Q: What does r²SCAN+SOC give for the (110) surface of MgZrPdAg (F-43m) (18.6 Å film)?
A: The density of states within about 0.2 eV of the Fermi energy is 0.629 states/eV per atom.

Task: estimate the mBEEF result for the (001) WAl surface (Fd-3m) (film thickness 10.9 Å) (remark: doubtful).
Answer: density of states within about 0.2 eV of the Fermi energy 0.535 states/eV per atom

Q: What does HSE give for the (110) surface of ZrNbMn2 (Fm-3m) (4.4 Å film)?
A: The density of states within about 0.2 eV of the Fermi energy is 0.645 states/eV per atom, the spin polarisation near the Fermi level is -14.40 % and the maximum atom-resolved spin moment is 3.716 Bohr magnetons.

Q: What does HISS give for Y3Ge2 (P4/mbm)?
A: The density of states within about 0.2 eV of the Fermi energy is 0.678 states/eV per atom.

Q: What does HSE give for Y2SnC (R-3m)?
A: The density of states within about 0.2 eV of the Fermi energy is 0.234 states/eV per atom and the average vF is 7.672 10⁵ m/s.

Task: estimate the BEEF-vdW result for the (100) V3Mo4 surface (I4/mmm) (film thickness 7.6 Å).
Answer: density of states within about 0.2 eV of the Fermi energy 1.005 states/eV per atom

Q: What does GGA-PBEsol give for a (100) film of Cu8Al (about 8 Å thick ({110} on the underlying cubic axes), with Ag for the outermost Cu) (remark: doubtful)?
A: The density of states within about 0.2 eV of the Fermi energy is 0.298 states/eV per atom.

Task: estimate the optB88-vdW result for the (100) Sc2SbBi surface (Pbcm) (film thickness 8.3 Å).
Answer: density of states within about 0.2 eV of the Fermi energy 0.233 states/eV per atom